* Ni₅Au₃ (Cmmm, no. 65): DFT-PBEsol density of electronic states g(E) within roughly 0.2 eV on either side of the Fermi level 1.566 states/eV per atom, spin polarization near the Fermi level -71.46 %, maximum local spin moment 0.467 μB
* C₆H₁₆Al₂Cl₄N₂ (P1̄, no. 2), +0.5% uniaxial strain parallel to [010]: r2SCAN+D3(BJ) V/N 11.2 Å3/atom
* LaCdPS (R3̄m, no. 166), in the unit cell of LaZnPS: B3PW91 calculated band gap 2.19 eV
* Ca2CoO3 (Immm): vdW-DF2 density of electronic states g(E) within roughly 0.2 eV on either side of the Fermi level 0.445 states/eV per atom, spin polarization near the Fermi level -96.66 %, maximum local spin moment 0.879 μB
* Ba2CuSi2O7 (P-421m), at 4 GPa: r2SCAN+rVV10 maximum local spin moment 0.700 μB
* Sr₂PtH₄ (I4/mmm, no. 139): SCAN+rVV10 electron band mass 0.37 m₀
* In2SnBr2I4 (C2/m): hybrid DFT (HSE06) electron band mass 0.33 m₀
* CuCr₄AlSe₈ (F4̄3m, no. 216), -1% uniaxial strain parallel to [110]: PET-OMat-S (machine-learned potential) strain energy 0.642 meV per atom, uniaxial tensile stress (negative in compression) -0.875 GPa
* PtAg₃ (P6₃/mmc, no. 194), relaxed from P63/mmc: DFT (r2SCAN) density of electronic states g(E) within roughly 0.2 eV on either side of the Fermi level 0.268 states/eV per atom, relative energy vs. the I4/mmm polymorph 130.0 meV per atom
* ordered Hf₀.₅Ti₀.₅Se₂ (C2, no. 5): DFT (r2SCAN) calculated lowest direct band-gap energy E_dir 0.252 eV
* Mn (Pm3̄n, no. 223): DFT (r2SCAN) mass density 8.685 g/cm3, mean NN distance 2.255 Å, a-axis length 4.380 Å, mean first-shell distance at the Mn site 2.524 Å; vs measured: Mn (bcc): density = 7.44 g/cm³ (293 K)
* Ce₂Se₂BrCl (P4̄m2, no. 115), -1% uniaxial strain parallel to [001]: DFT-PBEsol V/N 24.1 Å3/atom